Calculated properties

Crystal, System, Method, Remark, Result
"iPrOH adsorbed on AlN(0001), with NH2 on three in four of the top Al atoms and NH3 on the rest", "adsorbed as the whole molecule, 1.00 per square nanometre", HSE06-D3//r2SCAN+rVV10, not checked against measurements; the slab has an unscreened polarization field, adsorbate binding energy Eb (more negative = stronger binding) -0.50 eV
"tBuCOOH adsorbed on hydroxylated monoclinic ZrO2(-111), with 4.5 bridging OH per nm²", "coverage 0.75 per nm², intact", HSE06-D3//r2SCAN+rVV10, "not checked against measurements; at best metastable, as a reacted form is lower in r2SCAN+rVV10", adsorbate binding energy Eb (more negative = stronger binding) -1.54 eV
BCl3 adsorbed on Cu(111), -, r2SCAN+rVV10//rev-vdW-DF2, the same calculation in rev-vdW-DF2 missed its lab check, "adsorption energy ΔE_ads (exothermic negative) -0.80 eV; reaction energy to form it from the gases HCl, BH3 and H2 -3.22 eV"
"butanal adsorbed on Si(100)-(2×1), with one OH and one H on each dimer, and every OH on the same side of the row", "coverage 0.85 per nm², intact", HSE06-D3//r2SCAN+rVV10, "not checked against measurements; at best metastable, as a reacted form is lower in r2SCAN+rVV10", adsorbate binding energy Eb (more negative = stronger binding) -0.66 eV